Computed values

DFT (r2SCAN) predicts that NbHf2ScC4 (space group P2/m, No. 10) has a ρλ along the worst axis of 29.4 ×10⁻¹⁶ Ω m².